A 2D slab of Cd1 I2 (isotropic in-plane strain of +1%) was studied in DFT (LDA), where its strain energy per atom equals 1.058 meV/atom and its average in-plane stress σ$_{2D}$ (+ tensile, − compressive) equals 0.384 N/m.
ordered AlP$_{0.75}$As$_{0.25}$ in Amm2 was studied in PET-OMat-S (machine-learned potential), where its volume equals 21.5 Å³/atom.
Fe1 Mn1 Ni1 Pt1 in Pmmm was studied in DFT-PBE, where its E$_f$ equals -0.12 eV atom⁻¹.
Within DFT-PBE, Al2 In1 P3 in P3m1 (ε = +2% along [1$\bar{1}$00], all other strain components zero) is found to have a strain energy per atom of 3.674 meV/atom and a uniaxial tensile stress (negative in compression) of 2.602 GPa.